Simulation summary

When Ge₄Sb₂S₇ (space group R3̄m) (ε_[11̄00] = -2%, uniaxial) is calculated with r2SCAN+rVV10 (remark: doubtful), the hole effective mass (harmonic mean over directions) is 0.217 m_0.
We ran N12-SX on InTlF₆ (space group R3̄) (lattice fixed to that of InRhF₆) (remark: doubtful) and found that its hole effective mass (harmonic mean over directions) is 1.776 m_0.
We ran LDA+U on C12H16NiO2S8 (space group P-1) (remark: doubtful) and found that its hole effective mass (harmonic mean over directions) is 1.569 m_0.
When C₈H₃₂N₄O₁₆P₄ (space group I4̄) (under 4 GPa pressure) is calculated with TASK (remark: doubtful), the hole effective mass (harmonic mean over directions) is 6.328 m_0.
When CuC₂N₃ (space group Cmcm) is calculated with r2SCAN+D3(BJ) (remark: doubtful), the hole effective mass (harmonic mean over directions) is 1.010 m_0.
When SiH₈ (space group I4̄m2) (under 1 GPa pressure) is calculated with GLLB-SC, the hole effective mass (harmonic mean over directions) is 2.802 m_0.
When C₂As₂F₁₂N₂Te₄ (space group P2₁/c) (under 4 GPa pressure) is calculated with DFT (LDA) (remark: doubtful), the hole effective mass (harmonic mean over directions) is 1.878 m_0.
We ran DFT-r2SCAN on Zn₃Cd₃S₅Se (space group P1) and found that its hole effective mass (harmonic mean over directions) is 0.423 m_0.